Simulation summary

- monoclinic TiTa2NbO8 (C2/m, no. 12): SevenNet-0 (machine-learned potential) volume 11.8 Å³/atom
- LiSbSe2, Bi on the Se site (6-fold site) in a sheet, 1 in 16: PBE+D3(BJ) (remark: doubtful) work function 4.50 eV
- triclinic Pb3S2Se (P-1, no. 2), Br on the S site (site 3 of 3), 1 in 12: GGA-PBEsol (remark: doubtful) substitution energy -0.29 eV
- rhombohedral InBNAs(11-20) (R3m, no. 160), 5.2 Å film: GGA-PBE calculated band gap 0.00 eV